Computed values

Within r2SCAN meta-GGA, Co substituting for Ir in Ca3Ir4Si4 [I-42m] (1 in 12) is found to have a substitution energy of 1.21 eV.
Cl on the S site (Cl_{S}) in Sb2SSe2 [R3m] (1 in 7) was studied in HSE06+D3(BJ), where its substitution energy equals 0.08 eV.
Pb substituting for Ta in α-Ta2C [P-3m1] (1 in 18) was studied in MACE-MPA-0 (machine-learned potential), where its substitution energy equals 4.54 eV.
Within rVV10, vanadium on the Hf site (next to 4 S, 1 Se and 1 Te) in Hf5S6Se2Te2 [Cm] (1 in 10) (remark: doubtful: it relaxed to a cell whose proportions differ from the given one's by over 8%) is found to have a substitution energy of 2.33 eV.
Cu on the Ge site (Cu_{Ge}) (site 2 of 3) in SnGe3Te4 [Pm] (1 in 12) was studied in r2SCAN meta-GGA (remark: doubtful: it includes the strain energy of another functional's geometry), where its substitution energy equals 0.18 eV.
Within WC, Ta substituting for Ga in wurtzite GaP [P63mc] (1 in 18) (remark: doubtful: it includes the strain energy of another functional's geometry) is found to have a substitution energy of 2.15 eV.
Mn on the Ti site (Mn_{Ti}) (site 2 of 2) in D024 Pd3Ti [P6_3/mmc] (1 in 12) was studied in SevenNet-0 (machine-learned potential), where its substitution energy equals 1.35 eV.
Mn on the vanadium site (Mn_{V}) in NbTa4VC6 [P3m1] (1 in 4) was studied in AM05 (remark: doubtful: it includes the strain energy of another functional's geometry), where its substitution energy equals 2.05 eV.
Cd on the Au site (Cd_{Au}) (next to 6 Ag and 6 Au) in Ag2Au7 [P-31m] (1 in 21) was studied in r2SCAN meta-GGA (remark: doubtful), where its substitution energy equals -0.19 eV.
B on the N site (B_{N}) in AgNCO [R-3] (1 in 12) was studied in SCAN+rVV10 (remark: doubtful: it includes the strain energy of another functional's geometry), where its substitution energy equals -0.34 eV.
P on the C site (P_{C}) in CuCo3LaC [P6/mmm] (1 in 6) was studied in HSE06 hybrid DFT, where its substitution energy equals -1.35 eV.
Within r²SCAN+D3(BJ)-ATM, I on the At site (I_{At}) (site 3 of 3) in TaAt4 [C2/m] (1 in 24) is found to have a substitution energy of -0.31 eV.